Calculated properties

DFT-PBEsol gives ordered Ga₀.₂₅Al₀.₇₅N [Cm, #8] an a of 11.45 Å, a unit-cell parameter b of 3.130 Å, a cell parameter along the c axis of 5.417 Å, a crystallographic density D_x of 4.013 g/cm3, an average nearest-neighbor distance ⟨d_NN⟩ of 1.898 Å and a conventional-cell β of 118.2 degrees.
DFT-PBEsol predicts that SrZrO₂ (strontium zirconium oxide) [R3m, #160] (remark: doubtful: the gap is so narrow that the bands may be inverted) has an effective mass of electrons of 1.10 m_0.
DFT (LDA) predicts that the rock-salt yttrium mononitride(110) surface [Fm3̄m, #225] (8.7 Å slab) has a work function φ of 3.01 eV.
optB88-vdW gives the (010) surface of Nb2AsP [Imm2] (6.8 Å film) (remark: doubtful: it includes the strain energy of another functional's geometry) an E_surf of 2.52 J/m^2.
DFT-r2SCAN predicts that Ga₃AsP₂O₁₂ [C2, #5] has an average volume per atom of 13.1 A^3/atom.
DFT-PBEsol gives a neutral zinc-site vacancy in ZnInAlO₄ (zinc indium aluminum oxide) [Imma, #74] (calculated in a cell of 28 atoms) an average displacement of first-nearest-neighbor atoms away from the defect site of 0.144 Å and a maximum change in position of a host atom of 0.219 Å.
WC predicts that ordered Ta₀.₅Nb₀.₅ [Pm3̄m, #221] has a DOS within ~0.4 eV of E_F of 1.367 states/eV per atom.
DFT (LDA) gives ordered Sn₀.₇₅Ge₀.₂₅S₀.₁₂₅Se₀.₆₂₅Te₀.₂₅ [Pm, #6] (remark: doubtful: it includes the strain energy of another functional's geometry) a Ge₈SSe₅Te₂–Sn₈SSe₅Te₂ mixing energy (Pm endmembers as reference) of 15.54 meV atom⁻¹.
DFT-PBEsol predicts that the ordered PbSe₀.₂Te₀.₈(112̄0) surface [R3̄m, #166] (4.5 Å slab) has a valence band maximum below the vacuum level of 4.71 eV.
HSE06@PBE predicts that the Al₂BAs₃(112̄0) surface [P3m1, #156] (5.7 Å slab) (remark: doubtful: the step to a band edge, which was taken from another method's bands, may not hold here) has a calculated minimum direct energy gap of 0.742 eV.
HSE06@PBE gives a sheet of ZrSSe [C2/m] (1 layer) a calculated minimum direct energy gap of 1.748 eV.
HSE06@PBE predicts that the wurtzite aluminum nitride(112̄0) surface [P6₃mc, #186] (4.7 Å slab) has a valence band maximum below the vacuum level of 6.24 eV. In the lab, AlN (P63mc) shows an ionisation energy of 9.5 eV (air-exposed epitaxial film, unchanged after sputter and anneal, synchrotron ARUPS).
DFT-PBEsol predicts that the rutile vanadium dioxide(100) surface [P4₂/mnm, #136] (6.8 Å slab) has a net magnetization of 0.33 μB per atom.
DFT-PBEsol predicts that a neutral oxygen-site vacancy (site 1 of 2) in LAO [Imma, #74] (calculated in a cell of 40 atoms) has an average displacement of first-nearest-neighbor atoms away from the defect site of 0.000 Å and a maximum change in position of a host atom of 0.087 Å.
PET-MAD-S 1.6 (machine-learned potential) predicts that a neutral Mg vacancy in MgAgSb [I-4m2] (under +1.2% of biaxial strain in the (001) plane, 24-atom cell, from the pure elements) has a defect formation energy of 1.03 eV.
PW91 gives a neutral oxygen-site vacancy in calcite-type magnesium carbonate (relative to the pure elements, supercell of 40 atoms) a defect formation energy of 5.00 eV.